Computed values

Formula	System	Theory	Remark	Arrhenius activation energy for diffusion (formation + migration), stoichiometric material at 300 °C [eV]
Si vacancy on Si-terminated fluorite NiSi2(111)	most stable termination, unreconstructed	RPBE	the same calculation in r2SCAN missed its lab check on pure metals' adatoms; which defect holds an off-stoichiometry is unsure; this ideal face wouldn't be stable in equilibrium	1.62